## RuNi (Pm-3m)
DFT-PBE results
density: 10.69 g/cm³
mean distance to the nearest neighbour: 2.526 Å
lattice constant a: 2.917 Å
mean distance from the Ni site to its 8 nearest neighbours: 2.526 Å

## GaAlBAs3 (P3m1), (0001)-plane biaxial strain: +1.6%
DFT-PBE results
lattice constant a: 3.901 Å
lattice constant c: 9.496 Å
density: 4.409 g/cm³
mean distance to the nearest neighbour: 2.301 Å
shortest distance from Al to its first shell of neighbours: 2.430 Å
longest distance from Al to its first shell of neighbours: 2.463 Å